Computed values

Formula	Space group	Case	Method	Remark	Result
monoclinic ZrO2	P21/c	C on O's site next to Ti on Zr's site, charge -1, spin 1/2, on the O site with 4 Zr at a mean 2.21 Å, about C1 symmetry, nucleus: Zr with 6 O at 2.04 to 2.30 Å and 1 C at 2.35 Å, 2.35 Å from the atom with the most spin	r2SCAN on HSE06 geometries	this charge is never the stable one	net spin on the atom (in its Voronoi cell) 0.082 electrons
4H-SiC	-	Ta substitutional on Si, 4H polytype, charge 0, spin 1/2, on the quasi-cubic site of Si, about C1 symmetry, nucleus: Si with 4 C at 1.85 to 1.89 Å, 3.18 Å from the atom with the most spin, mean of 2 alike	hybrid DFT (HSE06)	not fully relaxed	net spin on the atom (in its Voronoi cell) 0.013 electrons; net s spin on the atom (in its PAW sphere) 0.003 electrons; net p spin on the atom (in its PAW sphere) 0.004 electrons; net d spin on the atom (in its PAW sphere) 0.001 electrons
monoclinic HfO2	-	Ir substitutional on Hf, charge 0, spin 1/2, about C1 symmetry, nucleus: Hf with 7 O at 2.04 to 2.22 Å, 3.18 Å from the atom with the most spin	PBEsol on HSE06 geometries	-	net spin on the atom (in its Voronoi cell) 0.003 electrons
c-Si	-	pair made of substitutional Au and substitutional In, charge +1, spin 1/2, about Cs symmetry, nucleus: Si with 3 Si at 2.33 to 2.35 Å and 1 In at 2.54 Å, 6.27 Å from the atom with the most spin	PBEsol on HSE06 geometries	-	net spin on the atom (in its Voronoi cell) 0.048 electrons